First-principles data

Ca<sub>7</sub>Cu<sub>16</sub>SnS<sub>16</sub> (P-3m1, trigonal) by r²SCANh => net magnetic moment 0.00 μB per atom
Ti<sub>8</sub>CN<sub>3</sub> (C2/m, monoclinic), (20-1) face by r2SCAN (remark: on (20−1), next to Ti) => barrier to splitting adsorbed NH3 in r2SCAN 0.22 eV, energy of NH3's fragments side by side in r2SCAN -2.65 eV, transition-state energy for splitting NH3 in r2SCAN -0.709 eV